Computed values

Within r2SCAN, intermetallic Fe₂Ga [#62] is found to have a plasma frequency of 4.89 eV, an rms Fermi velocity ⟨v_F²⟩^(1/2) of 5.28 ×10⁵ m/s, a resistivity–mean free path product (ρλ) of 13.3 ×10⁻¹⁶ Ω m², a ħω_p,min of 4.71 eV, a maximum plasma frequency of 5.06 eV and a resistivity–mean free path product along the best axis of 10.9 ×10⁻¹⁶ Ω m².